With transition-state theory on HSE06-D3(BJ)//r2SCAN+rVV10, we obtain for MoCl5 adsorbed on a full inhibitor layer of butyl(dimethylamino)dimethylsilane (bound by SiMe2(nBu)(NMe2) + H* → SiC6H15* + C2H7N; 2.1 per nm²) on a-SiO$_{2}$ (4.1 OH/nm²) (1.45 nm² periodic slab, gas held at 10 Pa) (remark: not checked against measurements; one patch of a glass that a learned potential made; the slab has a lower form; with estimated vibrations) a log10 of the equilibrium fractional coverage by the intact molecule, ignoring reactions (400 °C) of -7.4.